crystal & system & method & result \\
\hline
intermediate of the gas-phase reaction Ru(C2H5)Cp(CO)2 + Si(NH2)(OSiH3)3 → Ru(NHSi(OSiH3)3)Cp(CO)2 + C2H6 & singlet, in which the incoming O or N is bound to a CO's carbon; second reactant: a molecular model of an amino group on oxide; surface modeled: silicon oxynitride & ωB97X-D3(BJ) & entropy change from the isolated reactants at 298 K and 1 bar -196.8 J/(mol K); C–N distance for the extra bond between the two reactants 1.57 angstrom; C-N MBO (additional reactant–reactant bond) 0.47; Hirshfeld partial charge summed over the first reactant's atoms 0.01 e \\
the product complex of the gas-phase abstraction SiH(N(CH3)2)3 + O → Si(N(CH3)2)3 + OH & triplet & ωB97X-D3(BJ) & entropy change from the isolated reactants at 298 K and 1 bar -97.5 J/(mol K); Hirshfeld partial charge summed over the first reactant's atoms 0.21 e; net unpaired spin population on the atoms from the first reactant 1.04 \\
reactant complex of the gas-phase abstraction Co(tmeda)Cl2 + Cl → Co(CH3N(CH3)CH2CHN(CH3)CH3)Cl2 + HCl & triplet; tmeda: tetramethylethylenediamine & ωB97X-D3(BJ) & entropy change from the isolated reactants at 298 K and 1 bar -151.3 J/(mol K); Co–Cl distance for the extra bond between the two reactants 2.22 angstrom; Co-Cl MBO (additional reactant–reactant bond) 0.88; Hirshfeld partial charge summed over the first reactant's atoms 0.27 e; net unpaired spin population on the atoms from the first reactant 1.90 \\
pre-reactive complex in the gas-phase reaction of RhF$_{6}$ with HN(CH$_{3}$)$_{2}$ forming Rh(N(CH$_{3}$)$_{2}$)F$_{5}$ and HF & spin multiplicity 4 & ωB97X-D3(BJ) & entropy change from the isolated reactants at 298 K and 1 bar -119.9 J/(mol K); Hirshfeld partial charge summed over the first reactant's atoms -0.68 e; net unpaired spin population on the atoms from the first reactant 2.01 \\